First-principles data

When CoBiAs (No. 14) is calculated with DFT (r2SCAN) (remark: metallic, and in good metals electrons carry most of the heat), the bulk-to-shear modulus ratio is 1.52, the compressional wave velocity is 4.51 km/s, the shear-wave speed cs is 2.67 km/s, the average sound velocity is 2.96 km/s, the characteristic Debye temperature Θ is 331 K and the minimum lattice contribution to the thermal conductivity is 0.77 W/mK.
We ran DFT (r2SCAN) on ScCo12B6 (No. 166) and found that its V/N is 9.6 Å3/atom.
When La4MgZn2Al (No. 166) is calculated with DFT (r2SCAN), the imaginary part of the interband dielectric function at 3 eV is 11 and the imaginary part of the interband dielectric function at 5 eV is 4.2.
We ran DFT (r2SCAN) on Au5InTe (No. 123) and found that its absorptive part ε2 of the interband dielectric function averaged from 800 to 2500 nm is 45.
When Rb4CeU3Te8 (No. 166) is calculated with r2SCAN+rVV10, the electron effective mass in the ab plane is 0.51 mₑ and the electron effective mass along [001] is 0.94 mₑ.
We ran DFT (r2SCAN) on Y2RhSi3 (No. 191) and found that its orbital-resolved DOS at EF for Y 4d (eV⁻¹ per Y atom) is 0.57, its orbital-resolved DOS at EF for Rh 4d (eV⁻¹ per Rh atom) is 0.36 and its orbital-resolved DOS at EF for Si 3p (eV⁻¹ per Si atom) is 0.25.
When Ce5Hf2O12 (No. 12) is calculated with r2SCAN+U, the electric field gradient (EFG) Vzz at hafnium nuclei is 12.3 ×10²¹ V/m², the EFG asymmetry (Hf) is 0.19, the absolute value of eQV_zz/h at the hafnium nucleus is 1004 MHz and the highest zero-field quadrupole resonance frequency of the Hf nuclei is 214 MHz.
When Sr2Ca3Bi4 (No. 14) is calculated with r2SCAN+rVV10, the electric field gradient (EFG) Vzz at strontium nuclei is 4.14 ×10²¹ V/m², the EFG asymmetry (Sr) is 0.85, the absolute value of eQV_zz/h at the strontium nucleus is 30.5 MHz and the highest zero-field quadrupole resonance frequency of the Sr nuclei is 4.77 MHz.
When Sr6Pt11Sn12 (No. 72) is calculated with DFT (r2SCAN), the number of 5d electrons per platinum atom in filled states is 9.2, the EF-referenced center of mass of the occupied Pt 5d partial DOS is -3.47 eV, the number of 5s electrons per tin atom in filled states is 1.5, the EF-referenced center of mass of the occupied Sn 5s partial DOS is -7.67 eV, the number of 5p electrons per tin atom in filled states is 2.9 and the EF-referenced center of mass of the occupied Sn 5p partial DOS is -3.25 eV.
When K2RhBr5 (No. 63) is calculated with r2SCAN+rVV10, the electric field gradient (EFG) Vzz at potassium nuclei is 0.82 ×10²¹ V/m², the EFG asymmetry (K) is 0.32, the absolute value of eQV_zz/h at the potassium nucleus is 1.20 MHz, the highest zero-field quadrupole resonance frequency of the K nuclei is 0.611 MHz, the electric field gradient (EFG) Vzz at rhodium nuclei is 5.50 ×10²¹ V/m² and the EFG asymmetry (Rh) is 0.31.
We ran DFT (r2SCAN) on Ca2Ni4Ga3Sn (P-4m2) and found that its optical absorption per unit volume of a small spherical particle in water between 400 and 700 nm is 26 μm²/μm³ and its optical absorption per unit volume of a small spherical particle in water between 700 and 1350 nm is 4.9 μm²/μm³.
When barytocalcite Ba0.5Ca0.5CO3 is calculated with DFT (r2SCAN), the elastic constant C11 is 131 GPa, the elastic constant C12 is 31.7 GPa, the elastic constant C13 is 35.8 GPa, the elastic constant C22 is 147 GPa, the elastic constant C23 is 55.8 GPa and the elastic constant C33 is 74.2 GPa.
We ran r2SCAN+rVV10 on InTe2Se (No. 11) and found that its elastic constant C46 is -0.2 GPa.
We ran DFT (r2SCAN) on CaYIO6 (P-31c) and found that its number of 4d electrons per yttrium atom in filled states is 1.1, its centre of gravity of the occupied Y 4d states with respect to the top of the valence band is -2.53 eV, its number of 5p electrons per iodine atom in filled states is 1.4, its centre of gravity of the occupied I 5p states with respect to the top of the valence band is -5.73 eV, its number of 2p electrons per oxygen atom in filled states is 5.0 and its centre of gravity of the occupied O 2p states with respect to the top of the valence band is -1.94 eV.
When BaGa2Se4 (No. 97) is calculated with r2SCAN+rVV10 shifted to the HSE06 gap, the refractive index for 589 nm light polarised normal to the c axis is 2.43 and the refractive index along the c axis at 589 nm is 2.62.
When SrIn2I4 (No. 12) is calculated with r2SCAN+SOC, the hole-band spin splitting is 0.00 meV, the k-linear spin-splitting coefficient of the valence band is 0.00 eV Å, the conduction band spin-splitting energy is 0.00 meV and the spin-splitting strength α in the conduction band is 0.00 eV Å.